| Crystal | Space group | System | Theory | Result | experiment |
|---|---|---|---|---|---|
| Pb2B2O5 | C2/c | - | HSE06 | calculated least direct gap 3.23 eV | - |
| Tc3As7 | R3 | - | r2SCAN | formation energy 0.17 eV/atom | - |
| Ta3Sb5O16 | P1 | - | r2SCAN | volume 13.6 Å³/atom | - |
| monoclinic gallium sesquisulfide | - | - | r2SCAN | formation energy -0.81 eV/atom | formation enthalpy -516.3 kJ/mol (298 K) |
| SrPd | Fm-3m | - | r2SCAN | magnetic moment 0.00 μB/atom | - |
| CuAuH2S2 | Cmme | - | r2SCAN+D4 | formation energy -0.12 eV/atom | - |
| diboron trisulfide (B2S3) | P1 | gap: G0W0, wavelength: 589, thickness: 500 | an independent-particle absorption spectrum (r2SCAN, shifted to G0W0's gap) | calculated height of the onset of absorption above the band gap 0.03 eV; refractive index at 589 nm 2.11; birefringence at 589 nm 0.606 | - |
| TiCo2Ni | P4/mmm | - | r2SCAN | spin polarisation of the current -40 %; lowest plasma frequency of any direction 3.92 eV; highest plasma frequency of any direction 4.09 eV; resistivity times mean free path 13.1 10⁻¹⁶ Ω m²; resistivity times mean free path, along the best axis 11.1 10⁻¹⁶ Ω m²; resistivity times mean free path, along the worst axis 14.4 10⁻¹⁶ Ω m² | - |